When the (0001) surface of Y2Ir3Al [R-3m] (ending in half a plane of Al over Y) is calculated with r2SCAN, the tensile surface stress averaged over directions is 4.1 N/m.
We ran r2SCAN with HSE06 band edges on antisite zinc on the barium sublattice (Zn_Ba) in BaZn2(PO4)2 [#14] (growth conditions giving the lowest defect formation energy) and found that its formation energy with Fermi level in mid gap is 1.39 eV.
We ran r2SCAN+rVV10 on AgPuCl4 [#12] and found that its calculated band gap is 1.10 eV.
When an antimony substitutional on tellurium (Sb_Te) in Al2Te5 [#12] (Wyck. 2a, frac. coords. 0 0 0) is calculated with DD-RSH-CAM, the transition level above valence band (+1/0) is 0.62 eV, the transition level below conduction band (+1/0) is 0.85 eV, the transition level above valence band (0/-1) is 0.80 eV and the transition level below conduction band (0/-1) is 0.67 eV.
We ran r2SCAN on the (010) surface plane of Ca2TiNbO6 [#11] (outermost layer 2 O, subsurface TiNb) and found that its work function is 2.62 eV.
When an excess electron self-trapped as a small polaron in ordered AgIn0.5Ga0.5O2 [#164] is calculated with r2SCAN (remark: no self-trapped carrier was found), the trapping energy is 0.00 eV.
We ran r2SCAN with HSE06 band edges on a vanadium interstitial in α-zinc pyrovanadate (remark: further charges may be stable) and found that its unpaired electrons (charge +5) is 0.00, its unpaired electrons (charge +3) is 2, its unpaired electrons (charge +2) is 1, its unpaired electrons (charge +1) is 2 and its unpaired electrons (charge 0) is 1.
We ran r2SCAN with HSE06 band edges on a fluorine vacancy (V_F) in cubic scandium(III) fluoride and found that its unpaired electrons (charge +1) is 0.00, its unpaired electrons (charge 0) is 1 and its unpaired electrons (charge -1) is 0.00.
We ran r2SCAN on a neutral oxygen vacancy (V_O) (on the site with bonds of Al 1.80, Al 1.94, Al 2.00, Al 2.00 Å) in θ-aluminum(III) oxide (q=0) (remark: this method missed its lab check) and found that its formation energy (against half a free O2 molecule) is 7.30 eV.
We ran r2SCAN on a random solid solution of Lu1.5Y0.5O3 [#206] and found that its mean nearest neighbour distances (Y–O) is 2.27 Å and its mean nearest neighbour distances (Lu–O) is 2.24 Å.
When F on Te's site in Cu2GaAlTe4 [I-4] (in the growth that favours it most) is calculated with r2SCAN+rVV10 with HSE06 band edges, the formation energy with Fermi level in mid gap is 2.62 eV.
When the (001) surface of C9H10AgNO3 [P21] (ending in H over H and C, from the bulk band edges) is calculated with r2SCAN+rVV10, the electron affinity is 1.89 eV.
When the (01-12) surface of Mn2AlCr3Se8 [R-3m] (ending in half a plane of Mn over 2 Se and AlCr, from the bulk band edges) is calculated with r2SCAN, the ionization energy is 5.48 eV.
When a nitrogen substitutional on sulfur (N_S) in CuZn2AlS4 [#121] is calculated with DD-RSH-CAM (remark: further charges may be stable), the transition level above valence band (0/-1) is 2.04 eV and the transition level below conduction band (0/-1) is 1.89 eV.
When the (10-1) surface plane of BaSe2 (barium diselenide) [#15] (outermost layer Se, subsurface Ba) is calculated with r2SCAN+rVV10, the outer atoms move out from slab middle (Se) is 0.06 Å.
We ran r2SCAN with HSE06 band edges on interstitial carbon (C_i) in beta-trisilicon tetranitride [#176] and found that its transition level above valence band (+4/+3) is 0.12 eV, its transition level below conduction band (+4/+3) is 5.65 eV, its transition level above valence band (+3/+2) is 0.48 eV, its transition level below conduction band (+3/+2) is 5.29 eV, its transition level above valence band (+2/+1) is 0.88 eV and its transition level below conduction band (+2/+1) is 4.89 eV.
We ran r2SCAN on the (010) surface plane of Y3Ir2PdIn2Sn [#38] (outermost layer a half layer of In, subsurface Ir and, on the other side, outermost layer a half layer of In, subsurface YPdSn) and found that its mean surface energy is 1.36 J/m² and its mean tensile surface stress averaged over directions is 1.0 N/m.
We ran DD-RSH-CAM on a gallium substitutional on germanium (Ga_Ge) in GeTa2O6 [#9] and found that its transition level above valence band (+1/0) is 2.10 eV, its transition level below conduction band (+1/0) is 1.75 eV, its transition level above valence band (0/-1) is 2.14 eV and its transition level below conduction band (0/-1) is 1.71 eV.
We ran r2SCAN+rVV10 with HSE06 band edges on interstitial hydrogen (H_i) in BaCuScTe2Se [#63] (growth conditions giving the lowest defect formation energy) (remark: further charges may be stable) and found that its formation energy with Fermi level in mid gap is 1.94 eV.
When the (0001) surface plane of CaAs [#189] (outermost layer 2 As, subsurface 3 Ca) is calculated with r2SCAN+rVV10, the work function is 4.51 eV.
We ran r2SCAN with HSE06 band edges on a magnesium substitutional on gallium (Mg_Ga) in ordered Ga0.25Al1.75O3 [#148] (growth conditions giving the lowest defect formation energy) (remark: further charges may be stable) and found that its formation energy with Fermi level at valence band top (charge +1) is 2.45 eV, its formation energy with Fermi level at valence band top (charge 0) is 1.94 eV and its formation energy with Fermi level at valence band top (charge -1) is 3.46 eV.
In the lab, Ti5Si3 (P63/mcm) shows a work function of 3.71 eV. We ran r2SCAN on the (10-11) surface plane of Ti5Si3 (pentatitanium trisilicide) [#193] (outermost layer 2 Ti, subsurface Si) and found that its work function is 3.51 eV.
When interstitial Sc in Sr3ScP3 [P21/c] (in the growth that favours it most) is calculated with r2SCAN+rVV10 with HSE06 band edges (remark: further charges may be stable), the formation energy with Fermi level at valence band top (charge +3) is -3.34 eV, the formation energy with Fermi level at valence band top (charge +2) is -2.07 eV and the formation energy with Fermi level at valence band top (charge +1) is -0.26 eV.
We ran r2SCAN on a hole trapped by its own lattice distortion in α-niobium(IV) oxide [#88] (remark: The perfect crystal gains by a distortion that a defect or a carrier set off in another calculation, so it is probably unstable at 0 K, and these numbers are for the undistorted form) and found that its trapping energy is 0.35 eV, its level above valence band is 0.79 eV and its distortion energy is 0.44 eV.